{"formula": "Sr4ZrSn3O12", "sg": "P4/m", "xc": "LDA", "remark": "doubtful: it includes the strain energy of another functional's geometry", "alloy formation enthalpy from the I4/mcm parent compounds SrSnO3 and SrZrO3 [meV/atom]": -11.49}